Calculations on interstitial C in silicon-I (charge -1, spin 1/2, about Cs symmetry, nucleus: Si with 1 C at 1.80 Å and 3 Si at 2.33 to 2.44 Å, 3.02 Å from the atom with the most spin) with HSE06 yield an atomic spin population (Voronoi partitioning) of 0.016 electrons, an atomic s spin population ρs (PAW sphere) of 0.007 electrons, a p-projected spin magnetization within the atom's PAW sphere of 0.004 electrons and an integrated d spin density inside the atomic PAW sphere of 0.001 electrons.

With HSE06, we obtain for a Hf vacancy in polar orthorhombic hafnium dioxide (Pca21, No. 29) (charge -3, spin 1/2, about C1 symmetry, nucleus: Hf with 7 O at 2.00 to 2.27 Å, 2.12 Å from the atom with the most spin) (remark: this charge is never the stable one; the electron may be partly the host's own) an atomic spin population (Voronoi partitioning) of -0.009 electrons, an atomic s spin population ρs (PAW sphere) of -0.001 electrons and an integrated d spin density inside the atomic PAW sphere of -0.009 electrons.

With HSE06, we obtain for an O-on-N antisite in Si2N2O (disilicon dinitride oxide) (Cmc21, No. 36) (charge -2, spin 1/2, about C1 symmetry, nucleus: Si with 2 O at 1.71 to 1.75 Å and 2 N at 1.75 to 1.81 Å, 2.83 Å from the atom with the most spin) (remark: this charge is never the stable one) an atomic spin population (Voronoi partitioning) of 0.186 electrons, an atomic s spin population ρs (PAW sphere) of 0.035 electrons, a p-projected spin magnetization within the atom's PAW sphere of 0.052 electrons and an integrated d spin density inside the atomic PAW sphere of 0.019 electrons.

Calculations on B on C's site next to interstitial F in 4H-SiC (P63mc) (4H polytype, charge +1, spin 1/2, on the quasi-cubic site of C, about Cs symmetry, nucleus: Si with 3 C at 1.84 to 1.87 Å and 1 B at 2.08 Å, 2.08 Å from the atom with the most spin) with PBEsol on HSE06 geometries yield an atomic spin population (Voronoi partitioning) of 0.118 electrons.